Compound  Space group  Case  Functional  Remark  Result
K2AuCuO4  Amm2  -  LDA+U  doubtful: it relaxed to a cell whose proportions differ from the given one's by over 8%  lowest optical-branch frequency at the BZ center (negative for an imaginary mode) 76.09 cm^-1
I1 P1 Si1  #46  -  PBE+D3(BJ)  -  a 5.897 Å; b-axis lattice constant 5.017 Å; unit cell dimension c 11.71 Å; D_calc 3.566 g/cm^3; avg. NN distance r_NN 2.339 Å
In3Ga2P2As3  R3m  -0.5% biaxial strain in the (0001) plane  SevenNet-0 (machine-learned potential)  -  average volume per atom 25.8 Å3/atom
KMgYN2  P-4m2  at 2 GPa  TPSS  -  hole effective mass m_h* harmonically averaged over directions 2.496 m_e